Simulation summary

InAs (F-43m) with Mn on 3.12% of the In sites (5.6×10²⁰ cm⁻³), periodic array of neutral dopants, at the undoped r2SCAN+rVV10 lattice, no spin-orbit coupling; r2SCAN (remark: not checked against measurements); shift of the valence band edge on doping (aligned at the host's cores): 0.054 eV; spectral weight kept by the valence band edge: 88 %; share of the valence band edge on Mn: 6.6 %; spin splitting of the valence band edge (minority minus majority): -0.241 eV; shift of the conduction band edge on doping (aligned at the host's cores): 0.093 eV; spectral weight kept by the conduction band edge: 97 %
indium-doped Si₃Ge (P-4m2) containing 3.8×10²⁰ cm⁻³ of substitutional In_Ge (3.12% of that sublattice), atomically ordered alloy, neutral dopants on a regular lattice, r2SCAN cell of the dopant-free crystal, SOC off; LAK on r2SCAN geometries (remark: not checked against measurements); shift of the valence band edge on doping (aligned at the host's cores): 0.141 eV; spectral weight kept by the valence band edge: 81 %; share of the valence band edge on In: 7.2 %; shift of the conduction band edge on doping (aligned at the host's cores): 0.026 eV; spectral weight kept by the conduction band edge: 98 %; share of the conduction band edge on In: 0.9 %
As-site-doped AlAs (F-43m) with 6.8×10²⁰ O atoms per cm³ (3.12% of that sublattice), neutral dopants in a periodic supercell, lattice constants fixed at the undoped r2SCAN values, 3m site symmetry, without SOC; r2SCAN (remark: not checked against measurements); shift of the valence band edge on doping (aligned at the host's cores): -0.029 eV; spectral weight kept by the valence band edge: 89 %; share of the valence band edge on O: 0.6 %; spin splitting of the valence band edge (minority minus majority): 0.012 eV; shift of the conduction band edge on doping (aligned at the host's cores): 0.057 eV; spectral weight kept by the conduction band edge: 89 %
bromine-doped In₂O₃ (Ia-3) with [Br_O] = 1.9×10²¹ cm⁻³ (4.17% of that sublattice), non-SOC calculation, ordered array of neutral impurities, host at its undoped r2SCAN lattice constants; r2SCAN (remark: not checked against measurements); shift of the valence band edge on doping (aligned at the host's cores): -0.050 eV; spectral weight kept by the valence band edge: 92 %; share of the valence band edge on Br: 2.1 %; shift of the conduction band edge on doping (aligned at the host's cores): -0.020 eV; spectral weight kept by the conduction band edge: 95 %; share of the conduction band edge on Br: 1.7 %
cadmium-doped GaAlAs₂ (P-4m2) containing 6.8×10²⁰ cm⁻³ of substitutional Cd_Al (6.25% of that sublattice), atomically ordered alloy, neutral dopants on a regular lattice, r2SCAN cell of the dopant-free crystal, SOC off; TASK on r2SCAN geometries (remark: not checked against measurements); shift of the valence band edge on doping (aligned at the host's cores): 0.132 eV; spectral weight kept by the valence band edge: 89 %; share of the valence band edge on Cd: 3.8 %; shift of the conduction band edge on doping (aligned at the host's cores): 0.042 eV; spectral weight kept by the conduction band edge: 98 %; share of the conduction band edge on Cd: 0.2 %
2H-MoSe2 (P63/mmc) with Os on 4.17% of the Mo sites (6.7×10²⁰ cm⁻³), bulk layered crystal, periodic array of neutral dopants, at the undoped r2SCAN+rVV10 lattice, site symmetry mm2, no spin-orbit coupling; TASK on r2SCAN+rVV10 geometries (remark: not checked against measurements; another form is close in energy, and other methods may prefer it); shift of the valence band edge on doping (aligned at the host's cores): -0.062 eV; spectral weight kept by the valence band edge: 91 %; share of the valence band edge on Os: 4.6 %; shift of the conduction band edge on doping (aligned at the host's cores): 0.007 eV; spectral weight kept by the conduction band edge: 57 %; share of the conduction band edge on Os: 0.7 %
C-substituted AlSb (F-43m, Sb-site dopant fraction 6.25%, dopant concentration 1.1×10²¹ cm⁻³), periodic dopant array, charge state q = 0, cell fixed to the undoped r2SCAN+rVV10 lattice, no SOC; TASK on r2SCAN geometries (remark: not checked against measurements); shift of the valence band edge on doping (aligned at the host's cores): 0.114 eV; spectral weight kept by the valence band edge: 91 %; share of the valence band edge on C: 1.6 %; shift of the conduction band edge on doping (aligned at the host's cores): -0.053 eV; spectral weight kept by the conduction band edge: 81 %; share of the conduction band edge on C: 2.7 %
Ga-site-doped GaN (P63mc, [In]/([In]+[Ga]) = 2.78%, N_In = 1.2×10²¹ cm⁻³), non-SOC calculation, ordered array of neutral impurities, host at its undoped r2SCAN lattice constants; r2SCAN (remark: not checked against measurements); shift of the valence band edge on doping (aligned at the host's cores): 0.019 eV; spectral weight kept by the valence band edge: 97 %; share of the valence band edge on In: 1.4 %; shift of the conduction band edge on doping (aligned at the host's cores): -0.033 eV; spectral weight kept by the conduction band edge: 100 %; share of the conduction band edge on In: 2.6 %
Zr-doped 2H-MoS₂ (P63/mmc) with 2% of Mo sites substituted (3.7×10²⁰ cm⁻³), neutral dopants periodically arranged in the layered bulk, cell fixed to the undoped r2SCAN+rVV10 one, spin-orbit interaction omitted; TASK on r2SCAN+rVV10 geometries (remark: not checked against measurements; its carriers just fill a band of the ordered array, and might be free in a random alloy); shift of the valence band edge on doping (aligned at the host's cores): 0.096 eV; spectral weight kept by the valence band edge: 85 %; share of the valence band edge on Zr: 2.7 %; shift of the conduction band edge on doping (aligned at the host's cores): 0.019 eV; spectral weight kept by the conduction band edge: 97 %; share of the conduction band edge on Zr: 0.1 %
gallium-doped Si₃Ge (P-4m2) containing 1.9×10²⁰ cm⁻³ of substitutional Ga_Si (0.521% of that sublattice), ordered alloy, periodic neutral dopants, site beside 2 Si and 2 Ge, undoped r2SCAN lattice, site symmetry mm2, no SOC; LAK on r2SCAN geometries (remark: not checked against measurements; another form is close in energy, and other methods may prefer it); shift of the valence band edge on doping (aligned at the host's cores): 0.054 eV; spectral weight kept by the valence band edge: 90 %; share of the valence band edge on Ga: 2.3 %; shift of the conduction band edge on doping (aligned at the host's cores): 0.015 eV; spectral weight kept by the conduction band edge: 99 %; share of the conduction band edge on Ga: 0.2 %
cubic SrTiO3 (Pm-3m) with La on 6.25% of the Sr sites (1.0×10²¹ cm⁻³), periodic array of neutral dopants, at the undoped r2SCAN lattice, no spin-orbit coupling; HSE06 on r2SCAN geometries (remark: not checked against measurements; forms that distort the whole host were lower); shift of the valence band edge on doping (aligned at the host's cores): -0.062 eV; spectral weight kept by the valence band edge: 99 %; share of the valence band edge on La: 0.2 %; shift of the conduction band edge on doping (aligned at the host's cores): 0.020 eV; spectral weight kept by the conduction band edge: 100 %; share of the conduction band edge on La: 0.3 %
Ti-doped 2H-MoSe₂ (P63/mmc) with 4.17% of Mo sites substituted (6.7×10²⁰ cm⁻³), neutral dopants periodically arranged in the layered bulk, cell fixed to the undoped r2SCAN+rVV10 one, spin-orbit interaction omitted; LAK on r2SCAN+rVV10 geometries (remark: not checked against measurements); shift of the valence band edge on doping (aligned at the host's cores): 0.139 eV; spectral weight kept by the valence band edge: 86 %; share of the valence band edge on Ti: 4.7 %; shift of the conduction band edge on doping (aligned at the host's cores): 0.053 eV; spectral weight kept by the conduction band edge: 96 %; share of the conduction band edge on Ti: 0.4 %